PBEsol+DMFT predicts that the (100) surface of TlFeSe2 (space group C2/m) (10.3 Å film) (remark: not the ground state) has a maximum dynamically screened moment of a d shell in the paramagnetic state of 1.160 μB, a max. instantaneous d moment of 2.113 μB and a QP mass enhancement of 2.384. PBEsol+DMFT gives Co at the Rh position in Rh2Ir3 (space group I4/mmm, tetragonal) (1 in every 10 substituted) a maximum dynamically screened moment of a d shell in the paramagnetic state of 0.695 μB and a max. instantaneous d moment of 1.636 μB. PBEsol+DMFT gives potassium chromium disulfide (space group R3m, rhombohedral) a maximum dynamically screened moment of a d shell in the paramagnetic state of 3.144 μB and a max. instantaneous d moment of 3.345 μB. PBEsol+DMFT gives a slab model of the (100) surface of Pd2BaSb2 (approx. thickness 7 Å, Pt instead of the outermost Pd) a maximum dynamically screened moment of a d shell in the paramagnetic state of 0.018 μB, a max. instantaneous d moment of 0.686 μB and a QP mass enhancement of 1.004. PBEsol+DMFT predicts that Ga4Fe4Y3 (space group I-42m, tetragonal) has a maximum dynamically screened moment of a d shell in the paramagnetic state of 0.927 μB and a max. instantaneous d moment of 1.997 μB. PBEsol+DMFT gives Ru3Co5Zr6Mg2 (space group Pm, monoclinic) a maximum dynamically screened moment of a d shell in the paramagnetic state of 0.465 μB, a max. instantaneous d moment of 1.492 μB and a QP mass enhancement of 1.575. PBEsol+DMFT gives Cu substituting for Ni (site 2 of 4) in Pt3PdNi4 (space group P4mm) (25% Cu) a maximum dynamically screened moment of a d shell in the paramagnetic state of 0.523 μB and a max. instantaneous d moment of 1.065 μB. PBEsol+DMFT gives Ru2MnAs (space group Fm-3m, cubic) a maximum dynamically screened moment of a d shell in the paramagnetic state of 3.527 μB and a max. instantaneous d moment of 3.690 μB.